{"formula": "La2RhIr3P4", "sg": "P-4m2", "xc": "r2SCAN meta-GGA", "nearest neighbours (Ir–P) [Å]": 2.36, "nearest neighbours (Rh–P) [Å]": 2.48, "nearest neighbours (La–P) [Å]": 3.14}
{"formula": "CaRhPtAl5", "sg": "Imm2", "xc": "r2SCAN meta-GGA", "nearest neighbours (Rh–Al) [Å]": 2.37, "nearest neighbours (Pt–Al) [Å]": 2.43, "nearest neighbours (Ca–Pt) [Å]": 3.20}
{"formula": "TiKI3", "sg": "No. 1", "xc": "r2SCAN+U+rVV10", "nearest neighbours (Ti–I) [Å]": 2.92, "nearest neighbours (K–I) [Å]": 3.46}
{"formula": "LiGaCr4O8", "sg": "F-43m", "xc": "r2SCAN+U", "nearest neighbours (Ga–O) [Å]": 1.87, "nearest neighbours (Cr–O) [Å]": 1.95, "nearest neighbours (Li–O) [Å]": 1.95}
{"formula": "Fr3Sb2Br9", "sg": "No. 164", "xc": "r2SCAN+rVV10", "nearest neighbours (Sb–Br) [Å]": 2.67, "nearest neighbours (Fr–Br) [Å]": 3.93}
{"formula": "Au2Pd9Zr", "sg": "No. 123", "xc": "r2SCAN meta-GGA", "nearest neighbours (Pd–Au) [Å]": 2.79, "nearest neighbours (Pd–Pd) [Å]": 2.79, "nearest neighbours (Zr–Pd) [Å]": 2.79}
{"formula": "Pu2TlI6", "sg": "No. 162", "xc": "r2SCAN+U", "nearest neighbours (Pu–I) [Å]": 3.18, "nearest neighbours (Tl–I) [Å]": 3.52}
{"formula": "Pt9CuAl2", "sg": "P4/mmm", "xc": "r2SCAN meta-GGA", "nearest neighbours (Pt–Al) [Å]": 2.71, "nearest neighbours (Pt–Cu) [Å]": 2.74, "nearest neighbours (Pt–Pt) [Å]": 2.74}